Calculated properties

[r2SCAN] low-density amorphous structure of InGaZnO4 at 5.53 grams per cubic centimetre, O atom (bonded to 1 Ga and 2 Zn; 3.61 Å from the defect) at an O vacancy (charge +2; the missing O was bonded to 2 In and 1 Ga; nearest metals In at 2.1 Å, In at 2.5 Å, Ga at 2.6 Å, Ga at 3.2 Å and Zn at 3.6 Å) (remark: not checked against measurements; a learned potential made the glass; includes a lasting rearrangement of the glass; without the cell's charged background, about 0.2 eV higher per unit of positive charge; with the core hole its sign may differ): O 1s XPS binding energy shift (initial-state approximation) referenced to the mean of all O sites in the defect-free film = 0.24 eV, initial-state contribution to the O 1s binding energy shift, referenced to the same atom with no defect present = -0.19 eV